DFT results

Compound; System; Functional; Remark; Threshold defect concentration (lowering the lattice thermal conductivity at 300 K by 10%) [cm⁻³]; Threshold defect concentration (lowering the lattice thermal conductivity at 300 K by 50%) [cm⁻³]
4H-silicon carbide; Ge-for-C substitution (GeC), 4H polytype, hexagonal (h) C site, charge +2, 2 unpaired electrons, no free-carrier scattering, averaged over directions; PBEsol (partly with r2SCAN force constants) + T-matrix and Boltzmann transport; "the same calculation in r2SCAN missed its lab check on dopants that give free carriers; the defect's scattering is probably a little low; leaves out scattering by the defect's spin or reorientation; rough, as its electronic state depends on the k-points; the force constants are rough; sensitive to a small gap between the defect's levels"; 6.1e+17; 1.3e+19